First-principles data

compound, symmetry, system, method, calculated smallest valence-to-conduction band gap at the same k-point [eV]
C10H8I2N2Pt, C2/c, at p = 0.5 GPa, DD-r²SCANH, 3.468
P2TeSe8, C2/m, lattice fixed to that of P2TeS8, HSE06+D3, 1.240